Calculated properties

compound; space group; case; functional; remark; result
Na4TaSb3O12; P-1; -; SevenNet-0 (machine-learned potential); -; atomic volume 11.9 Å3/atom
(101)-oriented tetragonal Th3Si2 surface; P4/mbm; 5.4 Å thick film; r2SCAN+SOC; doubtful: it includes the strain energy of another functional's geometry; surface energy 1.59 J/m2
Nb2W3; Fmmm; (010) surface, 4.5 Å film; DFT (PBEsol); -; "mean nearest-neighbor separation 2.631 Å; film thickness measured between the outermost atomic centers 2.295 Å; shortest interatomic contact 2.539 Å"
(111)-oriented cubic La3Mg surface; Pm-3m; 14.5 Å thick film; DFT (PBE); doubtful: it includes the strain energy of another functional's geometry; surface energy 0.74 J/m2
LiNbO3; -; (10-11) film, about 9 Å thick; DFT (PBE); -; "unit-cell edge length a 5.245 Å; b lattice parameter 5.690 Å; mean nearest-neighbor separation 1.889 Å; thickness between the outermost atoms 8.033 Å"
trigonal GaAl2N3; P3m1; neutral vacant aluminum site (site 2 of 4), 48-atom host supercell, chemical potentials taken from the elemental phases; DFT (PBEsol); doubtful: it includes the strain energy of another functional's geometry; energy of formation 9.22 eV
(010)-oriented monoclinic GeSi2N4 surface; P21/m; 7.4 Å thick film; revPBE; -; EA 4.57 eV
hexagonal RbScO2; P63/mmc; -; SevenNet-l3i5 (machine-learned potential); -; formation energy per atom -2.67 eV/atom